Computed values

We ran r2SCAN on a neutral Ga-on-Ge antisite in Pt6GaGe [I-42m] (32-atom cell) and found that its mean radial shift ⟨Δr⟩ of the defect's first neighbours (negative if inward) is -0.001 angstrom and its greatest distance moved by any host atom is 0.035 angstrom.